Calculated properties

[r2SCAN, from the Fermi surface] orthorhombic AlCoGa2 (Cmcm, orthorhombic): mean plasma frequency = 3.58 eV
[r2SCAN, from the Fermi surface] orthorhombic Fe3Ir5 (Cmmm, orthorhombic): mean plasma frequency = 3.20 eV
[r2SCAN, from the Fermi surface] cubic Ni2Sc (Fd-3m, cubic): mean plasma frequency = 3.40 eV
[r2SCAN, from the Fermi surface] orthorhombic Ir4MnOsRe2 (Pmma, orthorhombic): mean plasma frequency = 3.95 eV
[r2SCAN, from the Fermi surface] tetragonal AlIr2Ti (I4/mmm, tetragonal): mean plasma frequency = 3.77 eV
[r2SCAN, from the Fermi surface] orthorhombic Ni4Th3Zr (Pmm2, orthorhombic): mean plasma frequency = 3.25 eV
[r2SCAN, from the Fermi surface] cubic NbNi5 (F-43m, cubic): mean plasma frequency = 3.12 eV
[r2SCAN, from the Fermi surface] tetragonal CoMn2 (I4/mmm, tetragonal): mean plasma frequency = 1.17 eV